Simulation summary

r2SCAN+rVV10 gives a Pca2_1 Hf0.5Zr0.5O2 (010) slab in vacuum (6 cation layers) (P ∥ c, alternating Hf/Zr planes, ε_biaxial = +3%, clean) (remark: the same calculation in HSE06 missed its lab check; the k-mesh can miss a band edge) an average bulk-referenced IP of the two surfaces of 7.93 eV. r2SCAN+rVV10 gives a free-standing (100) slab of monoclinic (P21/c) ZrO2 with 6 cation layers (O → 2 F substitution, 2 per 28 Å² on each side) (remark: not checked against measurements; the k-mesh can miss a band edge) an IP (average of both sides) of 7.47 eV, an electron affinity χ (two-surface average) of 3.41 eV and a calculated Eg (counting any surface states) of 4.06 eV. one-shot HSE06 on r2SCAN+rVV10 orbitals and geometries gives a wurtzite ZnO (10-10) slab model (space group P63mc, 6 cation layers, no substrate) (2×1 cell, with 1 × (3 O replaced by 2 N) on each face per 34 Å² cell) (remark: not checked against measurements; the k-mesh can miss a band edge) an IP (average of both sides) of 5.96 eV, an electron affinity χ (two-surface average) of 4.08 eV and a calculated Eg (counting any surface states) of 1.88 eV. HSE06 on r2SCAN+rVV10 geometries predicts that a free-standing (101) film of 5 cation layers cut from polar orthorhombic (Pca21) HfO2 (polar axis c, bare) (remark: not checked against measurements; it may have no barrier to the lower form; only metastable; the k-mesh can miss a band edge) has a surface ionization energy at the positive end of the polarization of 6.05 eV, an ionisation potential at the negatively polarised face of 7.31 eV, an Eea (positively polarised face) of 1.61 eV, an electron affinity (negative polarization face) of 2.87 eV and a calculated Eg (counting any surface states) of 4.44 eV. HSE06 on r2SCAN+rVV10 geometries gives a free-standing (112)-oriented anatase TiO2 film (I41/amd, 6 cation layers thick) (surface excess of 1 O per 29 Å² on each side, as peroxo species) (remark: this method missed its lab check; the k-mesh can miss a band edge) an average bulk-referenced IP of the two surfaces of 9.05 eV. one-shot HSE06 on r2SCAN+rVV10 orbitals and geometries gives a (110) slab in vacuum with 10 cation layers cleaved from bulk rock-salt MgO (space group Fm-3m) (2×2 supercell, 5 H2O adsorbed on each surface per 50 Å² cell) (remark: not checked against measurements; some molecules are loosely bound and turn easily; sensitive to the arrangement of H; the k-mesh can miss a band edge) an IP (average of both sides) of 7.50 eV, an electron affinity χ (two-surface average) of 1.35 eV and a calculated Eg (counting any surface states) of 6.15 eV. r2SCAN+rVV10 predicts that a free-standing (0001) film of 5 cation layers cut from layered hexagonal (P63/mmc) AlN (pristine surface, indexed using lattice parameters 3.3, 3.3 and 4.1 Å) (remark: not checked against measurements; the k-mesh can miss a band edge) has an IP (average of both sides) of 5.76 eV, an electron affinity χ (two-surface average) of 1.63 eV and a calculated Eg (counting any surface states) of 4.12 eV. one-shot HSE06 on r2SCAN+rVV10 orbitals and geometries gives an unsupported (01-12) slab of corundum-type α-Al2O3 (space group R-3c) containing 5 cation layers (pristine surface, indexed using lattice parameters 4.8, 4.8 and 13.0 Å) (remark: this method missed its lab check; the k-mesh can miss a band edge) a bulk-referenced ionization potential on the side with the higher vacuum level of 9.91 eV and an ionisation energy from the bulk band edge (face with the lower vacuum level) of 8.04 eV.